DFT results

HSE06 hybrid DFT predicts that CaAuGa (001) (space group C2/m) (10.7 Å thick) has a DOS within ~0.2 eV of E<sub>F</sub> of 0.320 states/eV per atom. DFT (PBEsol) predicts that La2Mo2C3 (space group C2/m) has a lowest zone-centre optic mode frequency (negative when imaginary) of 106.7 cm⁻¹. HSE06 hybrid DFT predicts that Y<sub>4</sub>RuPt<sub>3</sub> (110) (space group P4/mmm) (12.1 Å thick) has a DOS within ~0.2 eV of E<sub>F</sub> of 0.505 states/eV per atom. N12 predicts that Te<sub>I</sub> (site 2 of 5) in Y<sub>6</sub>NiI<sub>10</sub> (space group P-1) (dopant: Te, 5%) has a net spin magnetic moment per cell of 0.998 μB and a largest single-site spin moment (m<sub>max</sub>) of 0.084 μB. DFT (PBEsol) predicts that a (001) film of Ca8Mg2Rh (about 13 Å thick (on the ordered crystal's own axes)) has a DOS within ~0.2 eV of E<sub>F</sub> of 0.982 states/eV per atom. DFT (PBEsol) predicts that NaMg2AlS4 (space group I-42m) has a C44 of 26.44 GPa, a ν<sub>VRH</sub> of 0.362, a v<sub>L</sub> (polycrystal) of 5.516 km s⁻¹, a transverse elastic wave velocity in the polycrystal of 2.568 km s⁻¹ and a Debye temperature Θ<sub>D</sub> from the average sound velocity of 305.2 K. DFT (PBEsol) gives Tl<sub>2</sub>InBiBr<sub>6</sub> (space group R3) a unit-cell parameter a of 7.940 Å and a c of 20.70 Å. HSE06 hybrid DFT gives As substituting for Se (4-fold site) in CuBSe2 (space group C2/m) (1 in 16) a DOS within ~0.4 eV of E<sub>F</sub> of 0.155 states/eV per atom.